r2SCAN+rVV10 predicts that orthorhombic Li4Ba3Bi4 intermetallic in Immm, no. 71 has a volume of 30.1 Å³/atom.
RPBE gives the (001) surface of Zr2TcIn in P4/mmm (remark: on the Zr side of (001), next to Tc and Zr) a barrier to splitting adsorbed N2 in RPBE of 0.29 eV and an energy of N2's fragments side by side in RPBE of -4.73 eV.
r²SCAN predicts that Fe at an interstitial site (Fe_i) in hexagonal Cu3Si (tricopper silicide) in P6_3/mmc, no. 194 (remark: with the framework broken) has a binding energy of one added Fe atom of -3.01 eV.
r2SCAN+U+rVV10 gives kagome-staircase manganese orthovanadate a density of 4.29 g/cm³ and an energy above competing phases of -19 meV/atom.
HSE gives MnAlCl6 in C2 a calculated band gap of 1.50 eV.
r2SCAN+rVV10 predicts that Cu2ZnGeTe2S2 in P1 (no spin) has a volume of 22.2 Å³/atom.
r²SCAN predicts that orthorhombic Ti2PdCu2 intermetallic in Immm, no. 71 has a shear modulus of 52 GPa and a Young's modulus of 140 GPa.
DD-RSH-CAM with spin-orbit coupling gives tetragonal rubidium mercury tin selenide (Rb2HgSnSe4) in I-42m, no. 121 a calculated band gap of 2.87 eV.